Simulation summary

## KCu2GaS3 (No. 40)
DFT-r2SCAN results
net spin moment: 0.0 μ_B/atom

## alphaII-VO(PO4)
r2SCAN+rVV10 results
net spin moment: 0.0 μ_B/atom